DFT results

We ran DFT-HSE06 on Ga substituting for Zn (12-fold site) in C14 TiZn2 in P63/mmc (1 in 24) (remark: doubtful) and found that its total magnetic moment per cell is 17.95 Bohr magnetons.
We ran r2SCAN+SOC on a v_{Au}[0] center in Mg₂Pd₄AuBi in R-3m (vs. pure elements, 32 atoms/cell) and found that its E_f is 1.69 eV.
We ran TM on a Sb_{Ta} center (site 1 of 3) in Ta₂S₃ in P6₃22 (1 in every 24 substituted) (remark: doubtful: it includes the strain energy of another functional's geometry) and found that its substitution energy is 3.95 eV.
We ran r2SCAN+rVV10 on an I_{Te} center (4-fold site) in TaTe₂Br₂ in C2/m (1 in every 16 substituted) and found that its substitution energy is -0.22 eV.